- Ga3RhRu2Zr3 (P-62m, hexagonal): r²SCAN (remark: metallic, and in good metals electrons carry most of the heat) bulk over shear modulus 3.14, longitudinal sound speed 5.21 km/s, transverse sound speed 2.46 km/s, mean sound speed 2.77 km/s, Debye temperature 322 K, minimum lattice thermal conductivity 0.86 W/(m K)
- ZrAgGaAl (Pmmm): r²SCAN (remark: metallic, and in good metals electrons carry most of the heat) bulk over shear modulus 1.87, longitudinal sound speed 5.27 km/s, transverse sound speed 2.95 km/s, mean sound speed 3.28 km/s, Debye temperature 376 K, minimum lattice thermal conductivity 0.92 W/(m K)
- SnMgF6 (Fm-3m, cubic): r²SCAN bulk over shear modulus 2.00, longitudinal sound speed 6.26 km/s, transverse sound speed 3.43 km/s, mean sound speed 3.82 km/s, Debye temperature 458 K, minimum lattice thermal conductivity 1.2 W/(m K)
- YAuGa3 (I4mm): r²SCAN (remark: metallic, and in good metals electrons carry most of the heat) bulk over shear modulus 2.48, longitudinal sound speed 4.18 km/s, transverse sound speed 2.14 km/s, mean sound speed 2.40 km/s, Debye temperature 267 K, minimum lattice thermal conductivity 0.66 W/(m K)